Computed values

| Formula | Case | Method | Remark | Quadrupole coupling C_Q of ¹⁷O [MHz] |
|---|---|---|---|---|
| a-InGaZnO4 (cooling rate 3 K/ps) | O atom (bonded to 1 In, 1 Ga and 2 Zn; 2.76 Å from the defect) at an O vacancy (charge +2; the missing O was bonded to 1 In, 1 Ga and 2 Zn; nearest metals Zn at 2.1 Å, Zn at 2.3 Å, In at 2.5 Å, Zn at 3.0 Å and Ga at 3.1 Å) | LAK on r2SCAN geometries | such values missed their lab check; a learned potential made the glass; includes a lasting rearrangement of the glass | -2.16 |